DFT results

AgSbTe in No. 15 | PET-OMat-S (machine-learned potential) | K0: 20 GPa
CdLiKTe2 in No. 119 | PET-OMAD-S (machine-learned potential) | K0: 20 GPa